First-principles data

corundum (alumina), Zn substitutional on Al (ZnAl), μ_tot(q = +1) = 2 μB, μ_tot(q = 0) = 1 μB / HSE / (+/0) donor level above the valence band: 0.57 eV / (+/0) donor level below the conduction band: 7.55 eV
extra Sc atom in porous OSG (SiCOH) with CH3:Si = 2:3, averaged over cells with only the lowest-energy site of each counted / r2SCAN+rVV10 on r2SCAN geometries (remark: not checked against measurements; the glass is a bond-switching model) / (2+/+) double donor level above the valence band: 1.66 eV / (+/0) donor level above the valence band: 4.70 eV